## LaBiTiAlO6 in R3
r2SCAN meta-GGA results
largest spin moment on one atom: 0.676 μB

## BaGaGe in P-6m2
SCAN results
volume: 27.8 Å³/atom

## BaLaZr2O5 in P4/mmm
WC results
density of states within about 0.2 eV of the Fermi level: 0.252 states/eV per atom

## Ga2AlPAs2 in P3m1, under biaxial strain of +1.5% in the (0001) plane
PET-OMat-S (machine-learned potential) results
mean lattice thermal conductivity at 300 K: 27.21 W/(m K)
lattice thermal conductivity across the c axis at 300 K: 29.82 W/(m K)
lattice thermal conductivity along the c axis at 300 K: 21.98 W/(m K)
mean lattice thermal conductivity at 300 K with a single isotope of each element: 27.61 W/(m K)

## EuMgZnAl in F-43m, P = 1.5 GPa
LDA+U results
lowest optical phonon at the zone centre (negative if imaginary): 121.9 cm⁻¹

## TaPt in R-3m
PET-OMat-S (machine-learned potential) results
remark: without LO-TO splitting
highest zone-center phonon: 150 cm-1

## HfSnPt2Se8 in P2/m, -1.2% uniaxial strain along [100]
N12-SX results
computed band gap: 1.02 eV

## AlBiO3 in C2/m, under biaxial strain of -1% in the (001) plane
r²SCAN+D4 results
volume: 11.9 Å³/atom

## Sr2AgAuPSb in Cm
PET-OMAD-S (machine-learned potential) results
shear modulus (Hill average): 32.78 GPa
Young's modulus (Hill average): 82.24 GPa
highest zone-centre vibration of the computed cell: 245.8 cm⁻¹
energy of mixing from Sr2Ag2PSb and Sr2Au2PSb in the P-6m2 structure: 1.595 meV/atom
Poisson's ratio (Hill average): 0.254
longitudinal speed of sound in a polycrystal: 3.775 km/s

## Al4InP4Sb in I-4
r2SCAN meta-GGA results
volume: 23.1 Å³/atom

## Sr2YAuO6 in Fm-3m
DFT-LDA results
remark: doubtful
hole mass (harmonic mean over directions): 1.989 m_e

## CuGa7 in Fm-3m
DFT-LDA results
formation energy: 0.06 eV/atom

## Ag3PO4 in P-3m1, +1% axial strain in the [11-20] direction
r2SCAN meta-GGA results
remark: without LO-TO splitting
highest zone-center phonon: 1000 cm-1

## SrLaIr4 in F-43m
PBEsol+U results
volume: 18.6 Å³/atom

## TaRhCo in P6_3/mmc, under biaxial strain of +3% in the (0001) plane
r2SCAN meta-GGA results
strain normal to the (0001) plane: -1.800 %

## Pb3MgS4 in Amm2
TPSS results
remark: doubtful: it includes the strain energy of another functional's geometry
formation energy: -0.70 eV/atom

## SnBr2 in C2/m, +1.5% axial strain in the [100] direction
DFT-LDA results
lowest optical phonon at the zone centre (negative if imaginary): 26.61 cm⁻¹

## MoW3Ir2Ni2 in Fmm2
MACE-MPA-0 (machine-learned potential) results
transverse speed of sound in a polycrystal: 2.704 km/s
elastic Debye temperature: 372.3 K

## BaCd5 in P6/mmm
r2SCAN meta-GGA results
density: 7.343 g/cm³
mean distance to the nearest neighbour: 3.082 Å
lattice constant a: 6.175 Å
lattice constant c: 4.789 Å
mean distance from the Cd site to its first shell of neighbours: 3.019 Å

## W in Pm-3n
revTPSS results
computed band gap: 0.00 eV
experimental value: band gap 0 eV (β, a metal, no gap)

## Hf3ZrN2S2 in P3m1
HISS results
density of states within about 0.2 eV of the Fermi level: 0.337 states/eV per atom

## MgLuAlO4 in Imma, -1% uniaxial strain along [010]
r2SCAN meta-GGA results
energy relative to the unstrained cell: 0.752 meV/atom
uniaxial stress, positive in tension: -2.097 GPa

## Cd5HgSTe5 in P3m1
r2SCAN meta-GGA results
computed band gap: 0.47 eV

## PbSiGe2 in C2/m, uniaxial strain ∥ [010]: +3%, transverse dimensions constant
optPBE-vdW results
density of states within about 0.2 eV of the Fermi level: 0.080 states/eV per atom

## InAlN2 in P-4m2, at 3 GPa
DFT (PBEsol) results
remark: doubtful
mean electronic relative permittivity: 6.268
mean lattice thermal conductivity at 300 K: 112.1 W/(m K)
lattice thermal conductivity across the c axis at 300 K: 126.4 W/(m K)
lattice thermal conductivity along the c axis at 300 K: 83.43 W/(m K)
mean lattice thermal conductivity at 300 K with a single isotope of each element: 113.5 W/(m K)
long-wavelength refractive index (mean over directions): 2.504

## MgIr3 in Imm2, at 6 GPa
SCAN results
density of states within about 0.2 eV of the Fermi level: 0.392 states/eV per atom
mean Fermi velocity: 6.185 10⁵ m/s

## Ti2Te in P6_3/mmc
rev-vdW-DF2 results
lowest optical phonon at the zone centre (negative if imaginary): 78.16 cm⁻¹

## Rb4HIBr2 in P2/m
N12-SX results
computed smallest direct gap: 4.321 eV

## PNO in Cc
DFT-LDA results
volume: 12.0 Å³/atom

## Zr2CN in Pmmn
DFT (PBEsol) results
computed band gap: 0.00 eV

## Pd3PtNi4Ge2Si2 in I4mm
r2SCAN meta-GGA results
density: 10.08 g/cm³
mean distance to the nearest neighbour: 2.340 Å
lattice constant a: 5.058 Å
lattice constant c: 12.24 Å
mean distance from Pt to its 13 nearest neighbours: 2.832 Å
mean distance from Pd to its 13 nearest neighbours: 2.799 Å

## MgLaYAl in F-43m
DFT (PBEsol) results
elastic constant C44: 52.42 GPa
Poisson's ratio (Hill average): 0.240
longitudinal speed of sound in a polycrystal: 4.576 km/s
transverse speed of sound in a polycrystal: 2.676 km/s
elastic Debye temperature: 298.2 K